the aqueous cleavage of the Si-F bond of Si(OSiH3)2(OH)-F (a cluster model of fluorinated SiO2) by acid hydrolysis with H3O⁺ (3 further explicit waters, etchant at 1 mol/L, associative path) was studied in PBE0-D3(BJ)/SMD//B3LYP-D4 (remark: this method missed its lab check; the change with temperature is unreliable; probably too high, as the hydronium must stay beside the bond), where its per-bond log10 TST rate (rate in s⁻¹) for 1 M etchant at T = 80 °C equals -2.7 and its per-bond log10 TST rate (rate in s⁻¹) for 1 M etchant at T = 160 °C equals -1.5.
Within PBEsol on r2SCAN+rVV10 geometries, free-standing Al2O3(001) (θ parent phase, C2/m, thickness of 6 cation layers) (indexed on a 11.8 × 2.9 × 5.6 Å cell, 2×1 cell, with 2 H2O taken up on each face per 34 Å² cell) (remark: not checked against measurements; sensitive to the arrangement of H) is found to have a magnitude of the vacuum potential step across the slab of 0.00 eV.
Within a collision-limit estimate on CCSD(T)//PBE0-D3(BJ), the gas-phase reaction MgHCl → MgCl + H (remark: not checked against measurements) is found to have a common logarithm of an upper bound on the high-pressure-limit rate constant in s⁻¹ at 200 °C of -15.9, a common logarithm of an upper bound on the high-pressure-limit rate constant in s⁻¹ at 300 °C of -10.3 and a common logarithm of an upper bound on the high-pressure-limit rate constant in s⁻¹ at 400 °C of -6.4.
the reaction IrOF4(g) → IrOF3(g) + F(g) was studied in PBE0-D3(BJ)//ωB97X-D3(BJ) (remark: not checked against measurements), where its bond dissociation energy at 0 K equals 2.61 eV.
An ordered monolayer of the phosphonic acid C12H11O3P (R-PO(OH)2 → RPO3H* + H*, R = biphenyl-4-yl, H* on a surface anion) on clean Cu2O(111) surface (3.23 molecules per nm², 1 per cell) was studied in r2SCAN+rVV10 on rev-vdW-DF2 geometries (remark: this kind of calculation missed its lab check; such changes were mostly too negative; a non-stoichiometric surface may be more stable; includes a rearrangement of the surface), where its ΔWF upon coating (vacuum-level offset, band bending not included) equals -0.91 eV.
Within r2SCAN+rVV10, one CO2 molecule in hydrogenated amorphous silicon carbonitride (SiCN:H) with 21% H (modelled as Si46N32C26H28) (at one cell's lowest site, centred 2.44 Å from the nearest atom of the undisturbed glass, closest contact C to H 2.52 Å) (remark: not checked against measurements; the glass is a bond-switching model; for the intact gas, which may also react with the glass) is found to have a solution energy E_sol (gas-phase reference, negative = bound) of -0.46 eV and a zero-point energy correction to the solution energy of 0.02 eV.
Ti-substituted BaTiO3 perovskite (1 Ti replacing Ba, 1 Ba vacancy, 8-f.u. cell) (lowest arrangement found, stress-free) was studied in PBEsol (remark: not checked against measurements), where its energy relative to 0.75 perovskite BaTiO3 + 0.375 rutile TiO2 equals 327.1 meV per formula unit.
the gas-phase dissociative ionization e⁻ + MoCpCl(CO) → MoCp(CO)⁺ + Cl + 2 e⁻ was studied in r2SCAN-D4//ωB97X-D3(BJ) (remark: not checked against measurements), where its thermodynamic threshold energy at 0 K equals 11.09 eV.
Within HSE06 ΔSCF, an O atom (bonded to 2 Al at 1.70 to 1.73 Å with an angle of 133°; 1.5 Å from the defect's centre; 4.9 Å into the amorphous Al2O3 from the interface at the Ga face (0001) of Al0.25Ga0.75N) at an O vacancy (charge +1; spin moment 1 μB; 4.8 Å into the amorphous Al2O3 from the interface at the Ga face (0001) of Al0.25Ga0.75N) in a stack of Al2O3 on Al0.25Ga0.75N(0001) (remark: atoms' shifts narrowly missed their lab check; one small model of the interface; the glass has partly ordered; the mean of any spin-split line; atoms move off their sites) is found to have a core-level shift (CLS) of O 1s from its mean binding energy inside the pristine (defect-free) amorphous Al2O3 of -0.64 eV.
Within ωB97M-V/SMD//B3LYP-D4, the first transition state (TS1) for breaking the Si-N bond of the Si3N4 model cluster Si(NHSiH3)2(NH2)-NHSiH3 with HF in water (3 further explicit waters, etchant at 1 mol/L, associative path; at this point: Si-F forms) is found to have a Si-N WBO (bond to leaving group) of 0.82, an IAO charge on the central Si atom of 1.75 e, a q_IAO(leaving N) of -1.16 e and a WBI(Si–F, forming) of 0.16.
Within PBE0-D3(BJ) on r2SCAN+rVV10 geometries, the reaction Ta-O + H2 → Ta-H + H-O of one molecule with one Ta-O bond in amorphous Ta2O5 (at one 2.05 Å bond picked as typical, with the attacked Ta bonded to 6 O, and the leaving O to 3 Ta at angles of 108° and 124° to the bond) (remark: the same calculation in r2SCAN+rVV10 missed its lab check on reaction energies; a learned potential made the glass; the search is unsure in glasses with a metal; reducing the cations instead may be far more favourable; the attacked bond doesn't fully break) is found to have a reaction energy relative to the gas-phase molecule and the pristine glass (negative = exothermic) of 1.26 eV.
the uncharged aqueous species [Fe(C6H4O2)(H2O)4] (octahedral, quintet, ligand bound by 2 phenolic O; ligand, in any protonation state: catecholate) was studied in ωB97M-V/SMD//B3LYP-D4 with no outer waters, where its lowest Wiberg bond order from Fe to the ligand's phenolic O equals 0.25, its highest Wiberg bond order from Fe to the ligand's phenolic O equals 0.26, its lowest Fe–OH2 Wiberg bond index equals 0.12 and its largest Fe–water Wiberg bond order equals 0.14.
Within ωB97M-V/SMD//B3LYP-D4 with no outer waters, the reaction [Cu(H2O)6]²⁺ + C6H5O⁻ ⇌ [Cu(C6H5O)(H2O)5]⁺ + H2O in aqueous solution (ligand, in any protonation state: phenolate) (remark: this method missed its lab check; the method's mean absolute error on like measurements is 8.1 log units) is found to have a log K for binding at 25 °C of 11.9 and a Δ_rG° at 25 °C of -68.2 kJ/mol.
the reaction SiClN(CH3)2* → N(CH3)2* + SiCl* on Si-terminated IrSi(011) (axes b < a < c) was studied in harmonic transition-state theory on optB88-vdW//rev-vdW-DF2 (remark: the same calculation in rev-vdW-DF2 missed its lab check on barriers), where its log₁₀ of the forward rate constant k_f (s⁻¹) at 200 °C equals 5.5, its log₁₀ of the forward rate constant k_f (s⁻¹) at 300 °C equals 7.0, its log₁₀ of the forward rate constant k_f (s⁻¹) at 400 °C equals 8.0 and its log10(k_rev/s⁻¹) at 300 °C, per site at unit coverages equals 10.9.
Within r2SCAN+rVV10, (3-aminopropyl)triethoxysilane adsorbed on 4H-SiC(0001), with one OH on each top Si atom (coverage 0.56 per nm², intact) (remark: an idealized termination) is found to have a distortion energy of the surface on adsorption of 0.61 eV, an adsorbate strain energy (distortion/interaction analysis) of 0.09 eV, an interaction energy of the strained adsorbate and surface in the distortion/interaction analysis of -1.94 eV and an E_c^nl contribution to E_ads of -0.67 eV.
wurtzite AlN with Be on 8.33% of the cation sites and Si on 8.33% of the cation sites (stress-free, one quasi-random Al40Be4Si4N48 cell) was studied in r2SCAN+rVV10, where its Al effective coordination number equals 3.9, its average bond length of Al equals 1.880 Å, its Be effective coordination number equals 4.0, its average bond length of Be equals 1.814 Å, its Si effective coordination number equals 4.0 and its average bond length of Si equals 1.772 Å.
Within RPA@r2SCAN on r2SCAN+rVV10 geometries, tetragonal (P42/nmc) ZrO2 (clamped to the polar phase's (001) plane at -2% biaxial strain, in its own lowest orientation) (remark: the same calculation in r2SCAN+rVV10 missed its lab check) is found to have a relative energy with respect to the ferroelectric Pca2_1 film of 14.2 meV per formula unit.
Within optB88-vdW//rev-vdW-DF2, an adlayer of CN on Al-terminated Al3Ta(110) (1.4 nm² cell) (remark: not checked against measurements; the surface itself rearranges) is found to have a mean formation energy per adsorbate at 4.3 per nm², referenced to CH4(g), NH3(g) and H2(g) of 1.92 eV and a mean formation energy per adsorbate at 5.7 per nm², referenced to CH4(g), NH3(g) and H2(g) of 1.94 eV.
Al(acac)Cl2(ads) on NiAl(110) terminated by a mixed Al/Ni layer (acac: acetylacetonate) was studied in optB88-vdW//rev-vdW-DF2 (remark: the same calculation in rev-vdW-DF2 missed its lab check), where its adsorption energy, with more negative values meaning stronger binding equals -1.13 eV and its formation energy (reference states: Al(s), CH4(g), H2O(g), HCl(g), H2(g)) equals -0.46 eV.
an adlayer of BH on Ru(10-11) (0.93 nm² cell) was studied in rev-vdW-DF2, where its ΔE_f per adsorbate at 17.3 nm^-2 vs. BH3(g) and H2(g), mean equals -1.94 eV, its ΔE_f per adsorbate at 22.7 nm^-2 vs. BH3(g) and H2(g), mean equals -1.67 eV and its ΔE_f per adsorbate at 23.8 nm^-2 vs. BH3(g) and H2(g), mean equals -1.61 eV.
An O atom (bonded to 1 Ti at 2.02 Å and 2 Hf at 2.02 to 2.09 Å; 2.7 Å from the defect's centre; 2.0 Å into the monoclinic HfO2(010) from the electrode's outer plane) at C on O's site (2.2 Å into the monoclinic HfO2(010) from the electrode's outer plane) in a stack of TiN(001)/m-HfO2(010)/TiN(001) stack was studied in PBEsol ΔSCF on r2SCAN geometries (remark: atoms' shifts narrowly missed their lab check; one small model of the interface; the stack has a lower, rebuilt form; includes a wider rearrangement of the stack; the oxide's binding energies are probably too high), where its E_B(O 1s) relative to E_F, calibrated to one measured peak equals 530.44 eV.
the gas-phase dissociation ZrCl2(OiPr) → ZrCl2 + OiPr was studied in r2SCAN-D4//ωB97X-D3(BJ) (remark: not checked against measurements), where its bond dissociation energy at 0 K equals 5.19 eV.
A Cl atom (in Cl2Si; bonded to Si) of reacted Si2Cl6 (split into Cl2Si (on Ir and O), Cl3OSi (with O from the slab, on Ir) and Cl (on Ir)) on Ir(111) surface with a 1/4 ML (2×2) oxygen overlayer in fcc hollow sites (coverage 0.98 per nm²) was studied in RPBE ΔSCF on r2SCAN+rVV10 geometries (remark: not checked against measurements; other products may be lower), where its Cl 2p3/2 CLS vs. Si-bonded Cl in gas-phase Si2Cl6 (WF of the adsorbate-free surface added) equals -2.07 eV.
Within r2SCAN, Ge on C's site next to a vacancy of C in C [Fd-3m] (net spin 1 μB at charge -1 and 0 μB at charge -2) (remark: such energies were too low in their lab check) is found to have a vertical emission energy for radiative capture of an electron by the defect in charge state -1 of 1.95 eV, an E_abs for electron photoemission to the conduction band from q = -2 (vertical) of 2.01 eV, an E_em^vert (h⁺ capture, initial q = -2) of 2.35 eV and a vertical absorption energy for exciting a valence band electron to the defect at charge -1 of 2.41 eV.
cyclo[CCCH2CH2CHCHCH2CH]_ad + O_ad → cyclo[CCCH2CHCHCHCH2CH]_ad + OH_ad on the (211) surface of Rh was studied in RPBE//rev-vdW-DF2 (remark: not checked against measurements), where its reaction energy at infinite separation of the adsorbed species equals -0.13 eV.
Within optB88-vdW//rev-vdW-DF2, N2/MoSi2(110) (tetragonal phase, Mo/Si-terminated) (remark: the same calculation in rev-vdW-DF2 missed its lab check on binding energies) is found to have a harmonic free energy of adsorption at 10 Pa and 200 °C of 0.10 eV, a harmonic free energy of adsorption at 10 Pa and 300 °C of 0.32 eV and a harmonic free energy of adsorption at 10 Pa and 400 °C of 0.54 eV.
Within PBEsol, polar Pca2₁ Hf0.5Zr0.5O2 containing La on 6.25% of cation sites together with compensating O-site vacancies on 1.56% of O sites (stress-free, one quasi-random Hf15Zr15La2O63 cell, single domain, axis 1 the long one and 3 along the polarization as counted from fluorite) (remark: not checked against measurements) is found to have an e33 of -1.46 C/m2, an e31 of -1.50 C/m2, an e32 of -1.62 C/m2, an e15 of -0.28 C/m2 and an e24 of 0.67 C/m2.
Within PBEsol, polar Pca2₁ ZrO2 containing Ca on 9.38% of cation sites together with compensating O-site vacancies on 4.69% of O sites (stress-free, one quasi-random Zr29Ca3O61 cell, single domain, axis 1 the long one and 3 along the polarization as counted from fluorite) (remark: not checked against measurements; the polar phase is strongly distorted) is found to have a second-order elastic constant C11 of 308 GPa, a second-order elastic constant C22 of 346 GPa, a second-order elastic constant C33 of 350 GPa, a second-order elastic constant C23 of 123 GPa, a second-order elastic constant C13 of 104 GPa and a second-order elastic constant C12 of 121 GPa.
the aqueous-phase HF attack that cleaves the Hf–O bond of the Hf-silicate model cluster Hf(OH)3-OSi(OH)3 (3 further explicit waters, etchant at 1 mol/L, a path on which the metal first binds the new group) was studied in LC-ωPBE-D3(BJ)/SMD//B3LYP-D4 (remark: this method missed its lab check; includes the metal's uptake of water; the metal may hold too few waters; forms with a further bridge, which can be much lower, were left out), where its product-complex free energy at 25 °C, referenced to the free reactants equals -65.1 kJ/mol.
the gas-phase dissociation PHF2 → PF2 + H was studied in CCSD(T)//ωB97X-D3(BJ) (remark: not checked against measurements), where its bond dissociation energy at 0 K equals 3.18 eV.
Within LAK on r2SCAN geometries, a Zn atom (neighbours O at 2.07, 2.08, 2.11, 2.16 and 2.16 Å; nearest metal Zn at 2.71 Å; 3.2 Å from the defect) at interstitial H (charge +1; as a hydroxyl; nearest metals Zn at 2.4 Å, In at 2.7 Å, In at 2.9 Å, Zn at 2.9 Å and In at 2.9 Å) in amorphous InGaZnO4 (remark: such values missed their lab check; a learned potential made the glass; includes a lasting rearrangement of the glass) is found to have a nuclear quadrupole coupling constant C_Q of ⁶⁷Zn of 8.9 MHz and an asymmetry parameter η of the electric field gradient tensor of 0.31.
Within LDA, anatase TiO2 with 1 Er for Ti and 1 Ta for Ti in 8 formula units (lowest arrangement found, stress-free, space group P1, the ideal anatase cell's axes a ≤ b, single domain at 0 K and fixed strain) (remark: the same calculation in r2SCAN+rVV10 missed its lab check; the cell is polar, so this may be a frozen ferroelectric's response) is found to have a b-axis relative permittivity between −1 and +1 MV/cm of 78.7, a b-axis induced polarization at E = 1 MV/cm (stiffer bias polarity) of 6.79 μC cm⁻², an energy storage density at 1 MV/cm along b, in the stiffer direction of 2.84 J/cm³, an induced polarisation along the b axis at 1 MV/cm (softer polarity) of 6.97 μC cm⁻² and an energy storage density at 1 MV/cm along b, in the softer direction of 2.89 J/cm³.